At the rSCAN level, Au2 In1 Pd1 (space group #123) ((001) biaxial strain, ε = -1%) shows a density of states within about 0.2 eV of the Fermi level of 0.388 states/eV per atom and a mean Fermi velocity of 7.758 10⁵ m/s.
According to PBEsol, Au5 Ca1 (space group #216) has a volume of 19.4 Å³/atom.
At the MACE-MPA-0 (machine-learned potential) level, Cu1 Ir1 Ni2 (space group #63) shows a volume of 12.2 Å³/atom.
According to PBEsol, MgNi2P (space group Pnma) (-1% uniaxial strain along [001]) has a volume of 12.4 Å³/atom.